Computed values

Q: What does DFT-r2SCAN give for W$_2$Si (tungsten silicide) (space group I4/mcm) (slab: large) (remark: +1.46 eV on another face)?
A: The E$_{ads}$(H) − E$_{ads}$(Cl) (r2SCAN) is 1.22 eV.